Simulation summary

With MACE-MPA-0+D3(BJ) (machine-learned potential), we obtain for alpha-PbO2-type SnO2 (under +5.4% shear between [010] and [100]) a strain energy of 12.24 meV/atom and a τ_shear of 6.016 GPa.
Calculations on rhombohedral LaBr2 [R3m] with rVV10 (remark: without LO-TO splitting) yield a maximum zone-center phonon frequency (no LO-TO splitting) of 177 1/cm.
With HSE06, we obtain for YPdAg4 [F-43m] (on the lattice of CaPdAg4) a theoretical energy gap of 0.00 eV.
With PET-OMat-S (machine-learned potential), we obtain for rhombohedral AgRbBr2 [R-3m] a formation energy from the elements of -1.11 eV per atom.
Calculations on TaVPd2Si4 [P4/mmm] with r2SCAN yield a near-Fermi-level density of states (DOS, window half-width ≈ 0.2 eV) of 0.506 states/eV per atom.
With r2SCAN, we obtain for orthorhombic Ga3InPSb2As [Pmm2] (-1% uniaxial deformation along [001]) a lowest optical-branch frequency at the BZ center (negative for an imaginary mode) of 56.90 1/cm.
Calculations on hexagonal ZrHfAsP [P6_3mc] with LDA (remark: doubtful: it includes the strain energy of another functional's geometry) yield a formation energy from the elements of -1.37 eV per atom.
With optPBE-vdW, we obtain for MnPd2Pb [Fm-3m] a lowest optical-branch frequency at the BZ center (negative for an imaginary mode) of 88.88 1/cm.